Calculations on GaK3O3 (space group No. 12) (for T = 300 K) with r2SCAN meta-GGA yield a 50% thermal conductivity accumulation frequency of 48 cm-1 and a 90% thermal conductivity accumulation frequency of 271 cm-1.
Calculations on AlCu2InSSe3 (space group No. 1) (for T = 300 K) with r2SCAN meta-GGA yield a 50% thermal conductivity accumulation frequency of 29 cm-1 and a 90% thermal conductivity accumulation frequency of 53 cm-1.
Calculations on K2PdS2 (space group No. 71) (for T = 600 K) with r2SCAN meta-GGA yield a 50% thermal conductivity accumulation frequency of 64 cm-1 and a 90% thermal conductivity accumulation frequency of 138 cm-1.
Calculations on D024 Ni3Ti (for T = 600 K) with r2SCAN meta-GGA yield a 50% thermal conductivity accumulation frequency of 131 cm-1 and a 90% thermal conductivity accumulation frequency of 215 cm-1.
Calculations on BiCoO6Se (space group No. 163) (for T = 600 K) with r2SCAN+U yield a 50% thermal conductivity accumulation frequency of 105 cm-1 and a 90% thermal conductivity accumulation frequency of 369 cm-1.
With r2SCAN+U, we obtain for CrO6PrTe (space group No. 163) (for T = 300 K) a 50% thermal conductivity accumulation frequency of 73 cm-1 and a 90% thermal conductivity accumulation frequency of 293 cm-1.
With r2SCAN+U, we obtain for BaCoO8P2 (space group No. 148) (for T = 300 K) a 50% thermal conductivity accumulation frequency of 70 cm-1 and a 90% thermal conductivity accumulation frequency of 318 cm-1.
Calculations on AuCuNiO4 (space group No. 74) (for T = 600 K) with r2SCAN+U yield a 50% thermal conductivity accumulation frequency of 53 cm-1 and a 90% thermal conductivity accumulation frequency of 155 cm-1.
With r2SCAN meta-GGA, we obtain for CdLi2O4Si (space group No. 62) (for T = 300 K) a 50% thermal conductivity accumulation frequency of 51 cm-1 and a 90% thermal conductivity accumulation frequency of 170 cm-1.
With r2SCAN meta-GGA, we obtain for AlMgNO (space group No. 29) (for T = 300 K) a 50% thermal conductivity accumulation frequency of 136 cm-1 and a 90% thermal conductivity accumulation frequency of 344 cm-1.
With r2SCAN meta-GGA, we obtain for Pr(SO4)Cl (space group P21/c) (at 300 K) a 50% thermal conductivity accumulation frequency of 47 cm-1 and a 90% thermal conductivity accumulation frequency of 205 cm-1.
With r2SCAN+rVV10, we obtain for GdIS (space group No. 59) (for T = 300 K) a 50% thermal conductivity accumulation frequency of 54 cm-1 and a 90% thermal conductivity accumulation frequency of 226 cm-1.
Calculations on In4SnSe8 (space group R3m) (at 300 K) with r2SCAN+rVV10 yield a 50% thermal conductivity accumulation frequency of 22 cm-1 and a 90% thermal conductivity accumulation frequency of 60 cm-1.
Calculations on Cl2Re3Se4Tl (space group No. 2) (for T = 600 K) with r2SCAN+rVV10 yield a 50% thermal conductivity accumulation frequency of 21 cm-1 and a 90% thermal conductivity accumulation frequency of 167 cm-1.
Calculations on half-Heusler PdSbSc (for T = 600 K) with r2SCAN meta-GGA yield a 50% thermal conductivity accumulation frequency of 65 cm-1 and a 90% thermal conductivity accumulation frequency of 114 cm-1.
With r2SCAN meta-GGA, we obtain for O4SeSiSm2 (space group No. 57) (for T = 600 K) a 50% thermal conductivity accumulation frequency of 54 cm-1 and a 90% thermal conductivity accumulation frequency of 331 cm-1.
With r2SCAN+rVV10, we obtain for AgAlGeTe4 (space group No. 82) (for T = 600 K) a 50% thermal conductivity accumulation frequency of 27 cm-1 and a 90% thermal conductivity accumulation frequency of 51 cm-1.
With r2SCAN+U, we obtain for BiCrGeO6 (space group No. 102) (for T = 600 K) a 50% thermal conductivity accumulation frequency of 73 cm-1 and a 90% thermal conductivity accumulation frequency of 173 cm-1.
With r2SCAN meta-GGA, we obtain for orthorhombic FeSi2 (for T = 600 K) a 50% thermal conductivity accumulation frequency of 142 cm-1 and a 90% thermal conductivity accumulation frequency of 310 cm-1.
With r2SCAN+rVV10, we obtain for MoO3-II (space group P21/m) (at 600 K) a 50% thermal conductivity accumulation frequency of 98 cm-1 and a 90% thermal conductivity accumulation frequency of 824 cm-1.
With r2SCAN meta-GGA, we obtain for Cu9SbAs2S12 (space group I-42m) (at 300 K) a 50% thermal conductivity accumulation frequency of 42 cm-1 and a 90% thermal conductivity accumulation frequency of 71 cm-1.
With r2SCAN+U, we obtain for SrMnO2I (space group Cmcm) (at 300 K) a 50% thermal conductivity accumulation frequency of 93 cm-1 and a 90% thermal conductivity accumulation frequency of 342 cm-1.
Calculations on Ca2MgMnSe4 (space group No. 10) (for T = 300 K) with r2SCAN meta-GGA yield a 50% thermal conductivity accumulation frequency of 67 cm-1 and a 90% thermal conductivity accumulation frequency of 148 cm-1.
With r2SCAN meta-GGA, we obtain for quartz-type AlAsO4 (for T = 600 K) a 50% thermal conductivity accumulation frequency of 54 cm-1 and a 90% thermal conductivity accumulation frequency of 231 cm-1.
Calculations on hP12-WB2 (space group P63/mmc) (at 300 K) with r2SCAN meta-GGA yield a 50% thermal conductivity accumulation frequency of 110 cm-1 and a 90% thermal conductivity accumulation frequency of 164 cm-1.
Calculations on FeSSe (space group No. 31) (for T = 300 K) with r2SCAN meta-GGA yield a 50% thermal conductivity accumulation frequency of 116 cm-1 and a 90% thermal conductivity accumulation frequency of 227 cm-1.
With r2SCAN meta-GGA, we obtain for 12R-AlCs2F6Na (for T = 300 K) a 50% thermal conductivity accumulation frequency of 36 cm-1 and a 90% thermal conductivity accumulation frequency of 91 cm-1.
Calculations on X2-Er2O5Si (space group No. 15) (for T = 600 K) with r2SCAN meta-GGA yield a 50% thermal conductivity accumulation frequency of 48 cm-1 and a 90% thermal conductivity accumulation frequency of 182 cm-1.
With r2SCAN meta-GGA, we obtain for AlCr4PdS8 (space group No. 119) (for T = 600 K) a 50% thermal conductivity accumulation frequency of 53 cm-1 and a 90% thermal conductivity accumulation frequency of 155 cm-1.
With r2SCAN meta-GGA, we obtain for Ba3O9Pt2 (space group No. 167) (for T = 300 K) a 50% thermal conductivity accumulation frequency of 49 cm-1 and a 90% thermal conductivity accumulation frequency of 101 cm-1.
With r2SCAN+rVV10, we obtain for AsP3 (space group No. 6) (for T = 300 K) a 50% thermal conductivity accumulation frequency of 99 cm-1 and a 90% thermal conductivity accumulation frequency of 205 cm-1.
With r2SCAN meta-GGA, we obtain for Ba2MgGe2O7 (space group P-421m) (at 600 K) a 50% thermal conductivity accumulation frequency of 40 cm-1 and a 90% thermal conductivity accumulation frequency of 302 cm-1.